DFT results

| crystal | case | functional | interatomic distance r(Si-As) for the bond to the departing group [angstrom] | new Si–F bond length [angstrom] | ∠(new ligand–central atom–leaving group) [deg] |
|---|---|---|---|---|---|
| second intermediate in the aqueous oxidation of the Si-As bond of SiH2(OH)-AsH2 (a cluster model of arsenic-doped silicon) by H2O2 with F⁻ | 3 further explicit waters, etchant at 1 mol/L, its parts already together, multistep oxidation; at this point: with the bond broken and a new group on the center | B3LYP-D4/C-PCM | 3.683 | 1.636 | 177 |